DFT results

| formula | symmetry | theory | calculated least direct gap [eV] | calculated band gap with spin-orbit coupling [eV] |
|---|---|---|---|---|
| YSc2N3 | P-3m1 | HSE06 | 1.77 | 0.90 |